DFT results

ωB97M-V//r2SCAN+rVV10 predicts that the reaction O-SiH3* + H2O2 → O-SiH2(OOH)* + H2 (co-reactant's ligand exchange; following O-H* + SiH3(NiPr2) → O-SiH3* + HNiPr2; the grafted Si is bonded to one O of the surface) on α-cristobalite SiO₂(101) with 4.9 single Si-OH groups per nm² (1.63 nm² surface cell) (remark: not checked against measurements) has an energy of adsorption before reaction, with negative values for bound states of -0.65 eV, a reaction energy with both reactants and products at infinite separation of -0.95 eV, a best-site reaction energy including product desorption, from separated reactants to separated products (best of the sites found) of -1.21 eV, a reaction energy excluding product desorption (separated reactants to adsorbed products) of -1.05 eV and a product desorption energy of 0.10 eV.
ωB97X-D3(BJ) predicts that gaseous SiF(OSiH3) (name: fluoro(siloxo)silicon) has a net atomic charge on the central Si from Hirshfeld population analysis of 0.38 e, a Hirshfeld partial charge on fluorine of -0.21 e and a Hirshfeld charge on the siloxo ligand of -0.17 e.
r2SCAN + T-matrix and Boltzmann transport predicts that a Nb-for-Sn substitution (Nb(Sn)) in rutile tin(IV) oxide (No. 136) (defects of charge +1 at 1×10²⁰ cm⁻³, no scattering by free electrons or holes, mean over crystal directions) (remark: this method missed its lab check on dopants that give free carriers; the change in the bonds probably reaches beyond the atoms calculated) has a κ_lat at room temperature with the defects modeled as pure mass disorder of 46.1 W m⁻¹ K⁻¹.
LAK ΔSCF on r2SCAN geometries gives a Ga atom (neighbours O at 1.82, 1.86, 1.90 and 1.91 Å; nearest metal In at 3.03 Å) in amorphous InGaZnO4 of low density (5.53 g/cm³) (defect-free, quenched sample 4) (remark: not checked against measurements; a learned potential made the glass) a ΔBE(Ga 2p) relative to the Ga mean in the defect-free film of 0.24 eV.
r2SCAN ΔSCF on r2SCAN+rVV10 geometries gives a surface Co atom (bonded to 7 Si, and to Cl of the adsorbate; 0.5 Å below the adsorbate-free surface's top heavy atom) beside reacted SiMe2Cl2 (split into C2H6ClSi (on Co) and Cl (on Co and Si)) on bare CoSi2(111), ending in a Si-Co-Si trilayer (coverage 0.91 per nm²) (remark: its lab check passed, but had no case like this; its calibration, in a metal, may not carry over; other products may be lower) a Co 2p3/2 binding energy (referenced to the Fermi level, calibrated to one measured line) of 778.27 eV.
r2SCAN+rVV10 gives one Nb atom on free-standing monolayer 1H-MoS2 with one Mo vacancy (remark: this method missed its lab check) a binding strength at the deepest site, measured from the isolated atom (positive if bound) of 14.70 eV, a most favourable site energy per Nb atom relative to bulk Nb of -7.94 eV and an energy change from an adatom on the pristine sheet to the most stable site of -12.04 eV.
optB88-vdW//r2SCAN+rVV10 predicts that diethyl sulfide adsorbed on amorphous HfO₂ with 6.7×10¹⁴ OH/cm² (1.19 nm² supercell) (remark: not checked against measurements; one patch of a glass that a learned potential made) has an adsorption energy for molecular (undissociated) adsorption, negative if favorable of -1.27 eV.
ωB97M-V/C-PCM//B3LYP-D4 gives OH⁻-induced splitting of Ti(OH)₂F-OTi(OH)₃ (TiO₂ model cluster) at its Ti–O bond under aqueous conditions (hydrolysis in 1 M etchant with 3 extra explicit solvent waters) (remark: this method missed its lab check; includes the metal's uptake of water; the metal may hold too few waters; forms with a further bridge, which can be much lower, were left out) a ΔG(separated reactants → reactant complex) at 25 °C of -69.9 kJ/mol, a ΔG‡ (Ti–O cleavage, 25 °C, vs. separated reactants) of -29.5 kJ/mol and a Gibbs energy ΔG of the post-reactive complex relative to the reactants at infinite separation (25 °C) of -34.6 kJ/mol.
PBEsol ΔSCF on r2SCAN+rVV10 geometries gives a W atom (in F3W; bonded to 3 F, and to 2 Ru of the surface) of the adsorbed product of the step WF4* → WF3* + F* (earlier: WF6 dissociates at its bond to F, then the fragment gives F to the face) on bare Ru(0001) surface (surface coverage 0.99 nm⁻²) (remark: not checked against measurements; the product may have lower forms; less sure for a transition metal in a compound) a ΔBE(W 4f7/2) vs. W bonded to 6 F in gas-phase WF₆, after adding the work function Φ of the adsorbate-free surface of -7.56 eV.
B2GP-PLYP-D3(BJ)//ωB97X-D3(BJ) gives dissociative ionization of gaseous TaCl₃Br₂ into TaCl₃Br + Br⁺ + 2 e⁻ by electron impact (remark: not checked against measurements) a thermodynamic threshold (T = 0 K) of 14.77 eV.
r2SCAN predicts that a-Ga-Zn-O (Ga:Zn = 2:1) containing an H_i defect (sample #4 (168 atoms), Fermi level at the CBM, relative to ½H₂) (remark: a learned potential made the glass; the activation energy is too high, to judge by measurements) has a formation plus migration energy for long-range diffusion, from the lowest-energy site, charge state +1 of 0.62 eV.
r2SCAN+rVV10 gives the reaction NH3(g) → NH2* + H* (dissociative adsorption) at neighbouring atoms of two dimers in one row (bare Si and bare Si) on clean Si(001)-2×1 (2.36 nm² cell) a d(N–Si) at the TS (bond formed) of 1.83 Å, a d(H–Si) at the TS (bond formed) of 1.79 Å, a d(N–H) at the TS (bond cleaved) of 1.48 Å and a lower bound on the TS imaginary frequency of 1268 cm⁻¹.
rev-vdW-DF2 gives the band of the bend of NH bonded to two Si (the 2nd highest in wavenumber of 3 such; one mode per cell) at the reacting site after the step N-H* + SiMe2(NMe2)2 → N-SiMe2(NMe2)* + HNMe2 on β-Si₃N₄(0001) surface terminated with 6.0 NH₂ and 6.0 NH per nm² (cell area 1.5 nm²) (remark: not checked against measurements; the product may have lower forms) an integrated IR absorption intensity per cell, polarised along the surface normal of 0.0 km/mol.
LAK on r2SCAN geometries gives an O atom (bonded to 4 In; 3.14 Å from the defect) at an O vacancy holding two H (charge +2; as one H on metal and a hydroxyl; the missing O was bonded to 4 In; nearest metals In at 2.1 Å, In at 2.2 Å, In at 2.3 Å, In at 2.3 Å and In at 3.4 Å) in amorphous In-Ga-Zn-O (In:Ga:Zn = 10:1:1) (remark: such values missed their lab check; a learned potential made the glass; the sign means little, as η is near 1) a ¹⁷O C_Q of 1.40 MHz.
PBEsol predicts that polar o-ZrO₂ co-doped with cation-site Y (6.25%) and anion-site F (3.12%) (fully relaxed, one Zr₃₀Y₂O₆₂F₂ SQS, uniform switching through the tetragonal P4_2/nmc structure) (remark: the same calculation in r2SCAN+rVV10 missed its lab check; real films switch at far lower fields) has an intrinsic switching field from the maximum slope of the energy path, forward of 9.9 MV/cm and an intrinsic E_c from the steepest slope of the path (backward) of 9.0 MV/cm.
ωB97X-D3(BJ) predicts that gaseous GeBrI⁻ (doublet, anion of: bromoiodogermylene) has a Hirshfeld partial charge on germanium of -0.21 e, a Hirshfeld partial charge on bromine of -0.39 e, a Hirshfeld partial charge on iodine of -0.40 e, a Hirshfeld spin population on the Ge atom of 0.84, a Hirshfeld spin population on the Br atom of 0.08 and a Hirshfeld spin population on the I atom of 0.09.
PBEsol ΔSCF on r2SCAN+rVV10 geometries predicts that a C atom (in C2F3O2; bonded to 3 F and C) of reacted CF3COOH (split into C2F3O2 (on Zr) and H (on O)) on hydroxylated (-111) surface of monoclinic ZrO₂ with 4.5 bridging OH groups per nm² (surface coverage 0.75 nm⁻²) (remark: not checked against measurements; other products may be lower; less sure, as electrons probably drifted into a level that the hole pulls down) has a BE(C 1s) − BE(C 1s, C bonded to 3 F and C in CF₃COOH gas) of -1.68 eV.
RPBE//rev-vdW-DF2 predicts that CCC(C)O* → CCO* + C2* on Mo(321) has a forward activation barrier from the adsorbed reactant of 0.23 eV.
r2SCAN+rVV10 predicts that Pca2₁ Hf₀.₅Zr₀.₅O₂ with 6.25% Al on cation sites, compensated by vacancies on 1.56% of O sites ((001) film, 0% epitaxial strain, one Hf₁₅Zr₁₅Al₂O₆₃ SQS supercell) has an average volume per cation of 33.21 Å3, an avg. polar displacement of anions vs. ideal fluorite lattice sites of 0.236 Å and a half the trace of the in-plane stress tensor (tensile positive) of 0.0 GPa.
PBEsol predicts that (Mg, Si)-codoped w-AlN with Mg on 8.33% and Si on 8.33% of cation sites ((0001) film, ε_xx = ε_yy = +2%, single SQS cell (Al₄₀Mg₄Si₄N₄₈), single ferroelectric domain) (remark: not checked against measurements) has a C11 of 328 GPa, a C12 of 106 GPa, a C13 of 104 GPa, a C33 of 277 GPa and a C44 of 114 GPa.
RPBE//rev-vdW-DF2 gives the step with initial state CH* and final state C* + H* on Cu (111) a forward activation barrier from the adsorbed reactant of 1.99 eV.
HSE06 on r2SCAN geometries gives an O atom (neighbours Ga at 1.91 Å (which has 5 O), Ga at 1.93 Å (4 O), In at 2.21 Å (6 O), In at 2.35 Å (5 O); 2.06 Å from the defect) at an O vacancy (charge +2; the missing O was bonded to 1 In and 2 Ga; nearest metals In at 1.9 Å, Ga at 2.0 Å, Ga at 2.1 Å, In at 3.3 Å and In at 3.4 Å) in amorphous indium gallium oxide with an atomic In:Ga ratio of 1:2 (remark: such values missed their lab check; a learned potential made the glass; includes a lasting rearrangement of the glass) a ¹⁷O C_Q of -3.13 MHz and an asymmetry parameter η of the electric field gradient tensor of 0.77.
BEEF-vdW on rescaled rev-vdW-DF2 geometries predicts that interstitially dissolved N in the subsurface region of NiSi(111) terminated by Ni and Si (axes b < a < c, 1.3 N atoms/nm², most stable site up to 2.15 Å deep) (remark: the same calculation in rev-vdW-DF2 missed its lab check on pure metals) has an absorption energy of N relative to NH₃(g) − 3/2 H₂(g) (negative = exothermic) of 1.80 eV and an energy relative to adsorbed N of 1.60 eV.
PBE0-D3(BJ)/SMD//B3LYP-D4 with 12 explicit outer waters predicts that the aqueous deprotonation step [Zn(C₂H₅O₇P₂)(H₂O)₄]⁻ → [Zn(C₂H₄O₇P₂)(H₂O)₄]²⁻ + H⁺ (ligand, in any protonation state: 1-hydroxyethane-1,1-diphosphonate) (remark: the same calculation in ωB97M-V/SMD missed its lab check; the method's mean absolute error on like measurements is 2.2 log units) has a pKa value at 25 °C of 6.8.